Computed values

Q: What does DFT-PBEsol give for Cr4Mg (I4/m)?
A: The density of states N(E) averaged over approximately EF ± 0.2 eV is 0.852 states/eV per atom, the arithmetic mean of the Voigt and Reuss shear moduli is 55.95 GPa, the VRH Young's modulus is 152.8 GPa, the elastic constant C11 is 246.6 GPa, the elastic constant C12 is 170.9 GPa and the elastic constant C13 is 126.7 GPa.

Q: What does PET-OMAD-S (machine-learned potential) give for ZnHgTi2O6 (R3) (-1.2% uniaxial strain parallel to [0001])?
A: The E_strain is 0.718 meV/atom and the uniaxial stress σ (positive in tension) is -1.705 GPa.

Q: What does DFT-r2SCAN give for Li6PO5Br (F-43m)?
A: The static dielectric constant ε0 is 9.4.

Q: What does TM give for InAl4SbAs4 (Imm2)?
A: The volume per atom is 24.8 Å³/atom.